a-In–Ga–Zn–O with cation ratio In:Ga:Zn = 3:1:1, O atom (neighbours Zn at 1.84 Å (which has 3 O), Zn at 1.89 Å (4 O), In at 2.07 Å (5 O); 2.65 Å from the defect) at an O vacancy (charge 0; the missing O was bonded to 3 In and 1 Zn; nearest metals In at 1.8 Å, In at 2.1 Å, Zn at 2.4 Å, In at 2.4 Å and Ga at 2.9 Å) by r2SCAN with half a core hole (remark: such values missed their lab check; a learned potential made the glass) -> defect-induced shift of the same atom's O K-edge onset -0.42 eV, E_centroid(with defect) − E_centroid(without defect) for the same atom's O K-edge absorption -0.06 eV
amorphous In-Ga-Zn oxide (In:Ga:Zn = 2:3:1), O atom (neighbours Ga at 1.86 Å (which has 4 O), Ga at 1.87 Å (3 O), In at 2.35 Å (5 O); 3.45 Å from the defect) at an O vacancy holding one H (charge 0; as H on metal; the missing O was bonded to 3 In; nearest metals In at 2.0 Å, In at 2.1 Å, Ga at 2.4 Å, In at 2.6 Å and Ga at 3.1 Å) by r2SCAN meta-GGA (remark: a learned potential made the glass; it may ionize in a larger cell; this form is never the stable one in HSE06) -> atomic s spin population ρs in the PAW sphere 0.006 electrons, p spin population ρp inside the atom's PAW sphere 0.090 electrons
near-interface Si vacancy, SiO2 on the polar faces of 4H SiC, model no. 3, 4H-SiC(0001) Si face against SiO2, interface 1, 5.8 Å into the 4H-SiC, 4 C nearest neighbours by r2SCAN meta-GGA (remark: one site in one model; a metastable level in HSE06; the defect moves or rebonds away from this site; includes a wider rearrangement of the stack; the same calculation in HSE06 missed its lab check) -> Fermi level above the 4H-SiC VBM at which charge states +1 and -1 have equal formation energy 1.55 eV
aqueous cleavage of the Ge-Ge bond of Ge(OGeH3)2(GeH3)-GeH3 (a cluster model of germanium under its native oxide) by water, associative mechanism, in pure water, 3 extra water molecules treated explicitly by r2SCAN-D4/SMD//B3LYP-D4 (remark: this method missed its lab check; ωB97M-V's barriers for Ge and SiGe are far above those from measured etch rates) -> Gibbs energy of activation at 25 °C taken as the largest increase from the reactants or any preceding minimum 126.0 kJ mol⁻¹, log10 k (Eyring, per bond, k in s⁻¹, 25 °C, pure water) -9.3
In_2/β-Si3N4(10-10) with surface NH2 and NH densities of 4.5 and 4.5 nm⁻², respectively, unreacted with the surface by HSE06+D3(BJ)//r2SCAN+rVV10 (remark: the same calculation in r2SCAN+rVV10 missed its lab check; may include a change of the surface itself) -> energy change on going from the flat-lying to the heaped or upright form 0.35 eV
pristine SrO-terminated (001) facet of SrTiO3 in its tetragonal phase, etch step CH3F(g) → CH3 (on 1 O) + F (on 2 Sr), with the surface's Ti-O parted (CH3F breaking its C-F bond), 1.21 nm^2 surface supercell by r2SCAN+rVV10 -> ZPVE correction to the activation barrier from the adsorbed state -0.07 eV, zero-point vibrational energy correction to the TS energy, with separated reactants as the zero of energy -0.03 eV, ZPE correction to the adsorption energy before reaction 0.04 eV, ZPE(product) − ZPE(separated reactants) 0.02 eV
a-In–Ga–Zn–O with cation ratio In:Ga:Zn = 2:1:3, O atom (bonded to 1 In, 1 Ga and 2 Zn; 2.52 Å from the defect) at interstitial H (charge -1; as a hydroxyl; nearest metals In at 2.3 Å, In at 2.5 Å, Zn at 2.5 Å, Zn at 2.6 Å and Zn at 2.7 Å) by LAK on r2SCAN geometries (remark: such values missed their lab check; a learned potential made the glass; metals trap two of the electrons, and in HSE06 such forms are almost never as stable as charge +1) -> ¹⁷O QCC (C_Q) 2.27 MHz
dangling orbital on arsenic coordinated by two Ga and one Al in the vicinity of the interface that Al2O3 forms with the As-terminated (001) surface of GaAs, 1.0 Å into the GaAs from interface 2, the lower As-terminated (001) face of GaAs against Al2O3, total charge 0, reaction: As-H + H2O → As-OH + H2 by r2SCAN meta-GGA (remark: one path at one site in one model; not checked against measurements) -> EIS − [E(neutral passivated site) + E(H2O, gas)] -0.09 eV, EFS relative to isolated neutral passivated site + H2O(g) -0.31 eV
Al7BN8 in Cm, interstitial Ni, an ordered alloy by G₀W₀@r2SCAN + r2SCAN relaxation energies (remark: a lower state may be missing; less sure for a partly filled d or f shell; the carriers may be the host's own; a charge may not be stable; the host's gap may be too narrow; not converged with the cell's size; not checked against measurements) -> transition level ε(−/0) measured from the VBM 5.30 eV
aqueous cleavage of the Si-O bond of Si(C6H5)(OH)2-OSiH3 (a cluster model of a low-k film or a silane's monolayer) by HF, 3 additional explicit water molecules, 1 M etchant, associative mechanism by ωB97M-V/SMD//B3LYP-D4 (remark: this method missed its lab check) -> electronic energy change on forming the reactant complex from the isolated reactants -36.7 kJ mol⁻¹, electronic energy change from the separated reactants to the first transition state (forming the Si-F bond) -12.6 kJ mol⁻¹, Eel(INT1, adduct) − Eel(separated reactants) -27.0 kJ mol⁻¹, relative electronic energy of TS2 (H transfer, separated reactants as zero) -24.8 kJ mol⁻¹, electronic energy of the adduct intermediate IM2 with respect to the separated reactants -28.5 kJ mol⁻¹, electronic energy of the third transition state (Si–O bond breaking) with respect to the separated reactants -22.3 kJ mol⁻¹
gaseous MnCp(CO)2(PF3), name: dicarbonyl(cyclopentadienyl)(trifluorophosphine)manganese by binary-encounter-Bethe (BEB) theory on Hartree-Fock orbitals with an ωB97M-V threshold (remark: not checked against measurements; its ionization threshold is unsure) -> electron collisional ionisation rate coefficient in a Maxwellian plasma with kT_e = 2 eV 6.8e-16 m³/s, electron collisional ionisation rate coefficient in a Maxwellian plasma with kT_e = 3 eV 4.3e-15 m³/s, electron collisional ionisation rate coefficient in a Maxwellian plasma with kT_e = 5 eV 2.5e-14 m³/s, electron collisional ionisation rate coefficient in a Maxwellian plasma with kT_e = 10 eV 1.3e-13 m³/s
fourth transition structure for aqueous-phase cleavage of Si-N in SiF3-NHSiH3 by HF2⁻ ion, as a cluster model of silicon nitride, 2 further explicit waters, etchant at 1 mol/L, associative path; at this point: Si-N breaks by B3LYP-D4/C-PCM -> d(Si–N) for the bond to the leaving group 3.206 Å, imaginary-mode frequency νi (magnitude) 72 cm⁻¹